First-principles data

With MACE-MPA-0 (machine-learned potential), we obtain for Pt<sub>3</sub>Sn<sub>2</sub>Pb (space group R32) an enthalpy of formation of -0.48 eV atom⁻¹.
Calculations on ordered Ga<sub>0.5</sub>Al<sub>1.5</sub>AsBi (space group P3m1) with LAK (remark: doubtful: it includes the strain energy of another functional's geometry) yield an enthalpy of formation of -0.14 eV atom⁻¹.
With r2SCAN+rVV10, we obtain for Sr<sub>2</sub>NbSnO<sub>6</sub> (space group I4/m) an enthalpy of formation of -2.78 eV atom⁻¹.
Calculations on Au<sub>3</sub>InSb<sub>2</sub> (space group I4/mmm) with rev-vdW-DF2 yield an enthalpy of formation of -0.09 eV atom⁻¹.
With MACE-MPA-0 (machine-learned potential), we obtain for Sc<sub>2</sub>NiSb (space group Amm2) an enthalpy of formation of -0.67 eV atom⁻¹.
With optB88-vdW, we obtain for In<sub>5</sub>NAs<sub>3</sub>Sb (space group R3m) (remark: doubtful: it includes the strain energy of another functional's geometry) an enthalpy of formation of 0.02 eV atom⁻¹.
Calculations on MoCu2 (space group P6/mmm) with MACE-MPA-0 (machine-learned potential) yield an enthalpy of formation of 0.25 eV atom⁻¹.
With DFT (PBEsol), we obtain for MnFeIn2 (space group Fm-3m) an enthalpy of formation of 0.29 eV atom⁻¹.